First-principles data

Mg2NbN3 [Cmc2_1, no. 36] was studied in DFT-r2SCAN, where its magnetic moment equals 0.0 μB per atom. Within DFT-r2SCAN, ZrMn4Si2 [P4_2/mnm, no. 136] is found to have a magnetic moment of 0.0 μB per atom.